According to r2SCAN+rVV10, CHF3* on rutile TiO2(110) fluorinated with 5.2 on-top and 5.2 bridging F per nm² (0.87 intact molecules per nm²) (remark: the surface is metastable, as it has a lower form) has a shortest non-bonded adsorbate F to surface Ti distance of 3.62 Å, a largest Δr(C–F) upon adsorption of 0.006 Å and a largest Δr(C–H) upon adsorption of -0.002 Å.